monoclinic CH6Cl6N3Sb (P21/c) was studied in r²SCAN+rVV10, where its electrons per atom (filled shells, N 2p) equals 4.2, its band centre from the valence band top (filled shells, N 2p) equals -4.70 eV, its electrons per atom (filled shells, H 1s) equals 0.5, its band centre from the valence band top (filled shells, H 1s) equals -7.02 eV, its electrons per atom (filled shells, Cl 3p) equals 5.4 and its band centre from the valence band top (filled shells, Cl 3p) equals -1.61 eV.

triclinic RuLa6Br10 (P-1) was studied in DFT-HSE06, where its theoretical least direct gap equals 0.82 eV and its theoretical band gap with spin-orbit coupling equals 0.74 eV.

rhombohedral PaPm3Cs3S8 (R-3m) was studied in r²SCAN+rVV10, where its distance to the next valence band of its spin equals 2.17 eV and its distance to the valence top of the other spin equals 2.23 eV.

Within DFT-r2SCAN, Gd2Mg3Ni2 (Cmmm) is found to have a states at the Fermi level of 0.56 per eV per atom.

tetragonal Sc2Ra3S6 (I4/mmm) was studied in r²SCAN+rVV10, where its field gradient Vzz (Sc) equals 2.81 ×10²¹ V/m², its field gradient's asymmetry (Sc) equals 0.00, its quadrupole coupling size (Sc) equals 15.0 MHz and its highest NQR line (Sc) equals 3.20 MHz.

tetragonal Pd4CaSr2As3 (P-4m2) was studied in DFT-r2SCAN, where its colour CIELAB (L*) equals 69, its colour CIELAB (a*) equals 6, its colour CIELAB (b*) equals 0.00 and its colour CIELAB (C*) equals 6.

cubic Fe4MgSc (F-43m) was studied in DFT-r2SCAN, where its elastic constant (C11) equals 161 GPa, its elastic constant (C12) equals 77.0 GPa and its elastic constant (C44) equals 75.9 GPa.

Y2NiAuAl4 (Amm2) was studied in DFT-r2SCAN, where its states at the Fermi level equals 0.22 per eV per atom.

Within r²SCAN+U, tetragonal Ti2Am2SrO7 (I4/mmm) is found to have a mean Bader basin volume (Sr) of 15.7 Å³, a mean Bader basin volume (Am) of 19.2 Å³, a mean Bader basin volume (Ti) of 6.8 Å³ and a mean Bader basin volume (O) of 12.3 Å³.

tetragonal InZnSc2 (P4/mmm) was studied in DFT-r2SCAN, where its absorption of a small sphere in water (400 to 700 nm) equals 16 μm²/μm³ and its absorption of a small sphere in water (700 to 1350 nm) equals 3.9 μm²/μm³.

tetragonal In2Co3Nb (P4/mmm) was studied in DFT-r2SCAN, where its net magnetic moment equals 0.00 μB per atom.

monoclinic Sn2Ba4O (P21/m) was studied in DFT-r2SCAN, where its resistivity times mean free path along worst axis equals 549 ×10⁻¹⁶ Ω m².